Within r²SCAN, MgAlSiBAs4 [I-4, tetragonal] is found to have a shear modulus of 48 GPa and a Young's modulus of 121 GPa.